Calculated properties

Cr3Ge (space group Pm-3n), Sn substituting for Ge, 1 in 8; HSE03; mean density of states in a window of roughly ±0.4 eV centred on EF 0.599 states/eV per atom